Calculations on the reaction Hacac* → acac* + H* on Si-terminated CoSi2(111) (Hacac: acetylacetone (enol), acac: acetylacetonate) with harmonic transition-state theory on optB88-vdW//rev-vdW-DF2 (remark: the same calculation in rev-vdW-DF2 missed its lab check on barriers) yield a log10 k_fwd (s⁻¹) at 200 °C of 11.1, a log10 k_fwd (s⁻¹) at 300 °C of 11.8, a log10 k_fwd (s⁻¹) at 400 °C of 12.2, a log10(k_rev/s⁻¹) at 300 °C, per site at unit coverages of 4.6 and a base-10 logarithm of the reactive sticking coefficient at 300 °C of -0.4.
With harmonic transition-state theory on optB88-vdW//rev-vdW-DF2, we obtain for *CH3CHCHC → *CH2CHCHC + *H on Mo3Si(110) (Si-terminated) (remark: the same calculation in rev-vdW-DF2 missed its lab check on barriers) a log10 k_fwd (s⁻¹) at 200 °C of 1.0, a log10 k_fwd (s⁻¹) at 300 °C of 3.0, a log10 k_fwd (s⁻¹) at 400 °C of 4.5 and a log10(k_rev/s⁻¹) at 300 °C, per site at unit coverages of 7.4.
Calculations on the reaction Al(acac)* → Al* + acac* on Al/Ni-terminated NiAl(110) (acac: acetylacetonate) with harmonic transition-state theory on rev-vdW-DF2 (remark: this method missed its lab check on barriers) yield a log10 k_fwd (s⁻¹) at 200 °C of -4.6, a log10 k_fwd (s⁻¹) at 300 °C of -1.5, a log10 k_fwd (s⁻¹) at 400 °C of 0.7 and a log10(k_rev/s⁻¹) at 300 °C, per site at unit coverages of 11.1.
With harmonic transition-state theory on r²SCAN+rVV10//rev-vdW-DF2, we obtain for the reaction Rh(acac)3* + O* → Rh(acac)2* + CH3C(O)2CHC(CH3)O* on Rh(111) precovered with 5.1 O per nm² (1.57 nm² cell, acac: acetylacetonate) (remark: the same calculation in rev-vdW-DF2 missed its lab check on clean surfaces' barriers; the barrier may be too low, as DFT didn't follow the whole path; DFT didn't follow the whole path; the slab's lower magnetic state isn't used; may be too fast, as any rise to the separated fragments isn't counted) a log10 of the forward rate constant in site⁻¹ s⁻¹ at 200 °C and unit coverages of -5.9, a log10 of the forward rate constant in site⁻¹ s⁻¹ at 300 °C and unit coverages of -2.4 and a log10 of the forward rate constant in site⁻¹ s⁻¹ at 400 °C and unit coverages of 0.0.
Calculations on the dissociation of adsorbed CH3CH2CH2 into adsorbed CH3CH2CH and H on Mo(321) with harmonic transition-state theory on RPBE//rev-vdW-DF2 yield a log10 k_fwd (s⁻¹) at 200 °C of 4.9, a log10 k_fwd (s⁻¹) at 300 °C of 6.2, a log10 k_fwd (s⁻¹) at 400 °C of 7.2 and a log10(k_rev/s⁻¹) at 300 °C, per site at unit coverages of 5.7.
Calculations on the reaction Mo(HBr)N* → MoN* + HBr* on Mo/N-terminated β-Mo2N(001) with harmonic transition-state theory on RPBE//rev-vdW-DF2 yield a log10 k_fwd (s⁻¹) at 200 °C of 8.6, a log10 k_fwd (s⁻¹) at 300 °C of 9.3, a log10 k_fwd (s⁻¹) at 400 °C of 9.8 and a log10(k_rev/s⁻¹) at 300 °C, per site at unit coverages of 12.2.
With harmonic transition-state theory on optB88-vdW//rev-vdW-DF2, we obtain for the reaction RuH* → Ru* + H* on Ru/Si-terminated CsCl-type RuSi(110) (remark: the same calculation in rev-vdW-DF2 missed its lab check on barriers) a log10 k_fwd (s⁻¹) at 200 °C of 8.6, a log10 k_fwd (s⁻¹) at 300 °C of 9.4, a log10 k_fwd (s⁻¹) at 400 °C of 10.0 and a log10(k_rev/s⁻¹) at 300 °C, per site at unit coverages of 11.2.
Calculations on the reaction CH3CH* + O* → CH3C* + OH* on the Co(0001) surface with harmonic transition-state theory on r²SCAN+rVV10//rev-vdW-DF2 (remark: the same calculation in rev-vdW-DF2 missed its lab check on barriers; its magnetic state may differ from rev-vdW-DF2's) yield a log10 of the forward rate constant in site⁻¹ s⁻¹ at 200 °C and unit coverages of 2.5, a log10 of the forward rate constant in site⁻¹ s⁻¹ at 300 °C and unit coverages of 4.5, a log10 of the forward rate constant in site⁻¹ s⁻¹ at 400 °C and unit coverages of 5.8 and a log10(k_rev/s⁻¹) at 300 °C, per site at unit coverages of 0.9.
With harmonic transition-state theory on RPBE//rev-vdW-DF2, we obtain for the reaction CH3C(C)CH* → CH3CC* + CH* on Al/Co-terminated CoAl(110) a log10 k_fwd (s⁻¹) at 200 °C of 6.7, a log10 k_fwd (s⁻¹) at 300 °C of 7.8, a log10 k_fwd (s⁻¹) at 400 °C of 8.6 and a log10(k_rev/s⁻¹) at 300 °C, per site at unit coverages of 1.5.
With harmonic transition-state theory on RPBE//rev-vdW-DF2, we obtain for N(CH3)3 transfer from adsorbed AlH(N(CH3)3) to the Ru(0001) surface (leaving adsorbed AlH) a log10 k_fwd (s⁻¹) at 200 °C of 0.3, a log10 k_fwd (s⁻¹) at 300 °C of 2.6, a log10 k_fwd (s⁻¹) at 400 °C of 4.2 and a log10(k_rev/s⁻¹) at 300 °C, per site at unit coverages of 11.8.
With harmonic transition-state theory on optB88-vdW//rev-vdW-DF2, we obtain for the decomposition Al(CH3)2Br* → Al(CH3)2* + Br* over Al-terminated γ-TiAl(110) (remark: the same calculation in rev-vdW-DF2 missed its lab check on barriers) a log10 k_fwd (s⁻¹) at 200 °C of 11.0, a log10 k_fwd (s⁻¹) at 300 °C of 11.4, a log10 k_fwd (s⁻¹) at 400 °C of 11.5 and a base-10 logarithm of the reactive sticking coefficient at 300 °C of 0.0.
Calculations on loss of one H atom from adsorbed SiHF3 to the surface, forming SiF3* and H*, on Si-terminated MoSi2(112) in the tetragonal phase with harmonic transition-state theory on optB88-vdW//rev-vdW-DF2 (remark: the same calculation in rev-vdW-DF2 missed its lab check on barriers) yield a log10 k_fwd (s⁻¹) at 200 °C of 4.9, a log10 k_fwd (s⁻¹) at 300 °C of 6.1, a log10 k_fwd (s⁻¹) at 400 °C of 6.9, a log10(k_rev/s⁻¹) at 300 °C, per site at unit coverages of -1.8 and a base-10 logarithm of the reactive sticking coefficient at 300 °C of -6.7.
Calculations on SiOC(CH3)(CHC(CH3)(O))_ad → acac_ad + Si_ad on iridium (111) (acac: acetylacetonate) with harmonic transition-state theory on rev-vdW-DF2 (remark: this method missed its lab check on barriers) yield a log10 k_fwd (s⁻¹) at 200 °C of 6.6, a log10 k_fwd (s⁻¹) at 300 °C of 7.7, a log10 k_fwd (s⁻¹) at 400 °C of 8.5 and a log10(k_rev/s⁻¹) at 300 °C, per site at unit coverages of 9.8.
Calculations on the reaction Co(acac)3* → Co(acac)2* + acac* on Co/Si-terminated CoSi(100) (acac: acetylacetonate) with harmonic transition-state theory on optB88-vdW//rev-vdW-DF2 (remark: the same calculation in rev-vdW-DF2 missed its lab check on barriers; no saddle, and the path may rise further) yield a log10 k_fwd (s⁻¹) at 200 °C of 5.0, a log10 k_fwd (s⁻¹) at 300 °C of 6.6, a log10 k_fwd (s⁻¹) at 400 °C of 7.6, a log10(k_rev/s⁻¹) at 300 °C, per site at unit coverages of -8.0 and a base-10 logarithm of the reactive sticking coefficient at 300 °C of 0.0.
Calculations on the reaction CH3C(CH)CH* → CH3C(C)CH* + H* on Al/Sc-terminated Al3Sc(111) with harmonic transition-state theory on rev-vdW-DF2 (remark: this method missed its lab check on barriers) yield a log10 k_fwd (s⁻¹) at 200 °C of -0.4, a log10 k_fwd (s⁻¹) at 300 °C of 2.0, a log10 k_fwd (s⁻¹) at 400 °C of 3.7 and a log10(k_rev/s⁻¹) at 300 °C, per site at unit coverages of 5.1.
Calculations on the reaction Ta(CH3)* → Ta* + CH3* on Si-terminated TaSi2(10-12) with harmonic transition-state theory on r²SCAN+rVV10//rev-vdW-DF2 (remark: the same calculation in rev-vdW-DF2 missed its lab check on barriers; an earlier saddle may be higher; no saddle, and the path may rise further) yield a log10 k_fwd (s⁻¹) at 200 °C of 5.7, a log10 k_fwd (s⁻¹) at 300 °C of 6.7, a log10 k_fwd (s⁻¹) at 400 °C of 7.4 and a log10(k_rev/s⁻¹) at 300 °C, per site at unit coverages of 12.3.
Calculations on the surface reaction SiCl2I2_ads → SiClI2_ads + Cl_ads on NiSi(111), Ni/Si termination with harmonic transition-state theory on RPBE//rev-vdW-DF2 (remark: a lower path, on which other bonds change too, may exist; only an estimate, as no saddle converged; the reactant is unbound in this method, so this means little) yield a log10 k_fwd (s⁻¹) at 200 °C of 4.6, a log10 k_fwd (s⁻¹) at 300 °C of 5.9 and a log10 k_fwd (s⁻¹) at 400 °C of 6.9.
Calculations on *CHC → *C2 + *H on Al3Ta(110) (Al-terminated) with harmonic transition-state theory on RPBE//rev-vdW-DF2 yield a log10 k_fwd (s⁻¹) at 200 °C of 3.5, a log10 k_fwd (s⁻¹) at 300 °C of 5.2, a log10 k_fwd (s⁻¹) at 400 °C of 6.5 and a log10(k_rev/s⁻¹) at 300 °C, per site at unit coverages of 11.1.
With harmonic transition-state theory on optB88-vdW//rev-vdW-DF2, we obtain for the surface reaction CHOH* → HCO* + H* on the Si-terminated MnP-type RhSi(011) surface (axes b < a < c) (remark: the same calculation in rev-vdW-DF2 missed its lab check on barriers) a log10 k_fwd (s⁻¹) at 200 °C of 9.8, a log10 k_fwd (s⁻¹) at 300 °C of 10.4, a log10 k_fwd (s⁻¹) at 400 °C of 10.9 and a log10(k_rev/s⁻¹) at 300 °C, per site at unit coverages of 6.0.
With harmonic transition-state theory on RPBE//rev-vdW-DF2, we obtain for decomposition of adsorbed Al(CH3)2Cl to adsorbed Al(CH3)Cl and adsorbed CH3 on Al-terminated θ-CuAl2(001) a log10 k_fwd (s⁻¹) at 200 °C of 7.2, a log10 k_fwd (s⁻¹) at 300 °C of 8.0, a log10 k_fwd (s⁻¹) at 400 °C of 8.5, a log10(k_rev/s⁻¹) at 300 °C, per site at unit coverages of 5.9 and a base-10 logarithm of the reactive sticking coefficient at 300 °C of -4.7.
Calculations on IrCl3* + SiI3* → IrCl2* + SiClI3* on the Si-terminated IrSi(011) surface (b < a < c) with harmonic transition-state theory on rev-vdW-DF2 (remark: this method missed its lab check on barriers; a bond is so stretched that an adsorbate may be little more than its pieces; a lower path, on which other bonds change too, may exist; the barrier may be far too high, as the path may not begin at the reactant's lowest pose; further bonds break past the saddle) yield a log10 of the forward rate constant in site⁻¹ s⁻¹ at 200 °C and unit coverages of 0.4, a log10 of the forward rate constant in site⁻¹ s⁻¹ at 300 °C and unit coverages of 2.6 and a log10 of the forward rate constant in site⁻¹ s⁻¹ at 400 °C and unit coverages of 4.1.
With harmonic transition-state theory on rev-vdW-DF2, we obtain for scission of a ring bond in cyclo[CCHCHCHCH]*, yielding CHCHCHCCH*, on Cu(111) (remark: this method missed its lab check on barriers) a log10 k_fwd (s⁻¹) at 200 °C of -5.1, a log10 k_fwd (s⁻¹) at 300 °C of -1.9, a log10 k_fwd (s⁻¹) at 400 °C of 0.3 and a log10 of the reverse rate constant in s⁻¹ at 300 °C of 4.1.
With harmonic transition-state theory on r²SCAN+rVV10//rev-vdW-DF2, we obtain for the reaction Al(N(CH3)2)2* → Al(N(CH3)2)* + N(CH3)2* on Al/Ir-terminated IrAl(110) (remark: the same calculation in rev-vdW-DF2 missed its lab check on barriers) a log10 k_fwd (s⁻¹) at 200 °C of 4.5, a log10 k_fwd (s⁻¹) at 300 °C of 6.2, a log10 k_fwd (s⁻¹) at 400 °C of 7.3 and a log10(k_rev/s⁻¹) at 300 °C, per site at unit coverages of 8.4.
Calculations on the reaction CHCHCHCHCCHC* + O* → CCHCHCHCCHC* + OH* on the Ni(111) surface with harmonic transition-state theory on optB88-vdW//rev-vdW-DF2 (remark: the same calculation in rev-vdW-DF2 missed its lab check on barriers) yield a log10 of the forward rate constant in site⁻¹ s⁻¹ at 200 °C and unit coverages of 1.4, a log10 of the forward rate constant in site⁻¹ s⁻¹ at 300 °C and unit coverages of 3.5, a log10 of the forward rate constant in site⁻¹ s⁻¹ at 400 °C and unit coverages of 5.0 and a log10(k_rev/s⁻¹) at 300 °C, per site at unit coverages of 4.0.